DFT results

| Crystal | System | Theory | Remark | Result |
|---|---|---|---|---|
| Si | Y at an interstitial site, charge 0, spin 3/2, about Td symmetry, nucleus: Si with 4 Si at 2.33 to 2.35 Å, 4.56 Å from the atom with the most spin, mean of 12 alike | PBEsol on HSE06 geometries | the ground state is unsure; probably depends on the cell's size | Voronoi spin population of the atom 0.019 electrons |
| amorphous InGaZnO4 (cooled at 270 K/ps) | Ga atom (bonded to 4 O; 3.62 Å from the defect) at interstitial H (charge +1; as a hydroxyl; nearest metals Ga at 2.4 Å, Zn at 2.6 Å, Ga at 2.6 Å, In at 2.7 Å and In at 2.7 Å) | LAK on r2SCAN geometries | such values missed their lab check; a learned potential made the glass | ⁷¹Ga quadrupolar coupling constant C_Q 20.2 MHz |